According to hybrid DFT (HSE06), RbCsMgCl4 [I4mm] has a conduction-band effective mass of 0.40 m_0.

According to r²SCAN+D3(BJ)-ATM, La2LuAlO6 [P21/c] (remark: doubtful) has a conduction-band effective mass of 3.12 m_0.